compound  symmetry  system  experiment  theory  remark  result
hexagonal La2Sn  P6_3/mmc, no. 194  (10-10) slab, 14.7 Å film  -  PBE  -  work function 3.17 eV
trigonal CdZn5STe5  P3m1, no. 156  Al substituting for Cd, 1 in 4  -  r2SCAN  -  substitution energy 0.90 eV
cubic Ta2MoCo  Fm-3m, no. 225  (110) slab, 6.6 Å film  -  PBE  -  work function 4.30 eV
orthorhombic CoNi2Cu  Pmm2, no. 25  -  -  SevenNet-0 (machine-learned potential)  -  shear modulus (Hill average) 58.73 GPa; Young's modulus (Hill average) 159.8 GPa; Poisson's ratio (Hill average) 0.360; longitudinal speed of sound in a polycrystal 5.484 km/s; transverse speed of sound in a polycrystal 2.562 km/s; elastic Debye temperature 384.6 K
orthorhombic PbCdTe2  Pmn2_1, no. 31  (100) slab, 6.8 Å film  -  PBE  -  work function 4.78 eV
CsMn2P2  I4/mmm  (101) surface, 11.1 Å film  -  PBEsol  doubtful: it includes the strain energy of another functional's geometry  surface energy 0.93 J/m²
trigonal MnZnS2  P3m1, no. 156  (11-20) slab, 7.7 Å film  -  PBEsol  not the ground state  largest spin moment on one atom 4.175 μB
tetragonal NiCuAl2  P4/mmm, no. 123  (110) slab, 4.1 Å film  -  SevenNet-0 (machine-learned potential)  -  surface energy 1.23 J/m²
cubic BaSnO3  Pm-3m, no. 221  -  shear modulus = 99.9 GPa (ceramic, 298 K, 95% dense), Young's modulus = 244 GPa (cubic, ceramic, 298 K, about 95% dense), Poisson's ratio = 0.22 (ceramic, 298 K, 95% dense, derived from measured E and G)  vdW-DF2  -  shear modulus (Hill average) 79.46 GPa; Young's modulus (Hill average) 189.5 GPa; elastic constant C11 205.2 GPa; elastic constant C12 51.44 GPa; elastic constant C44 81.21 GPa; Poisson's ratio (Hill average) 0.193
monoclinic TiSiO4  P2/c, no. 13  -  -  PBE  -  calculated widest gap near the Fermi level 2.527 eV; calculated gap between filled and empty levels 2.527 eV
monoclinic Fe3Co2Ni7  P2/m, no. 10  -  -  MACE-MPA-0 (machine-learned potential)  -  formation energy -0.07 eV per atom
ε-FeSi-type NiSi  -  (001) slab, 4.5 Å film  NiSi (Pnma): work function = 4.84 eV (approximate value)  PBEsol  -  work function 4.80 eV